Calculated properties

formula & case & theory & remark & result \\
\hline
solid Mo(C4H6F3O)4O (C4H6F3O has SMILES CC(C)([O-])C(F)(F)F) & molecular crystal, space group P-1, hypothetical packing copied from the W analogue & PBE0-D4//rev-vdW-DF2 & the same calculation in rev-vdW-DF2 missed its lab check on differences between like compounds; melting and decomposition are ignored; this method overstates metal-organics' vapor pressures, on average over tenfold; a very soft mode may overstate the entropy and pressure & log10 of the 25 °C saturation vapor pressure in Pa 0.9 \\
solid Cu(S2CNMe2)2 & molecular crystal, sp. gr. C2/c, Z(primitive) = 4 & rev-vdW-DF2 & this method missed its lab check on differences between like compounds; melting and decomposition are ignored; this method overstates metal-organics' vapor pressures, on average over tenfold; a very soft mode may overstate the entropy and pressure; this functional's sublimation energies depend on the pseudopotentials & log10 of the 175 °C saturation vapor pressure in Pa 0.3 \\
solid Ba(C14H23)2(thf) (C14H23 has SMILES CC(C)c1cc(C(C)C)c(C(C)C)[cH-]1) & hypothetical molecular crystal built by substitution into the Sr analogue's structure, C2/c, 2 f.u. per primitive cell & PBE0-D4//rev-vdW-DF2 & the same calculation in rev-vdW-DF2 missed its lab check on differences between like compounds; melting and decomposition are ignored; this method overstates metal-organics' vapor pressures, on average over tenfold & log10 of the 25 °C saturation vapor pressure in Pa -5.9; log10 of the 200 °C saturation vapor pressure in Pa 3.9; log10 of the 250 °C saturation vapor pressure in Pa 5.5; log10 of the 300 °C saturation vapor pressure in Pa 6.7; T$_{sub}$(P$_{vap}$ = 1 Torr) 428 K \\